Calculated properties

crystal & symmetry & system & method & remark & result \\
\hline
L12 Fe3Pt & Pm-3m & (111) surface, 6.4 Å film & MEAM (force field) & - & surface energy per unit area 2.32 J/m^2 \\
Zn3SiSe & P3m1, no. 156 & - & r2SCAN+rVV10 & - & density of states within about 0.2 eV of the Fermi energy 0.149 states/eV per atom \\
La3Te2S & I4/mmm, no. 139 & - & PBE & - & density of states within about 0.4 eV of the Fermi energy 0.616 states/eV per atom; maximum zone-centre phonon frequency ω_max of the modelled cell 293.9 cm^-1 \\
Ga7PAs4Sb2 & Cm, no. 8 & neutral arsenic-on-gallium antisite defect (site 5 of 7), 42 atoms per supercell & r2SCAN & doubtful & net magnetic moment of the simulation cell (spin only) 0.222 Bohr magnetons; maximum local spin moment 0.030 Bohr magnetons \\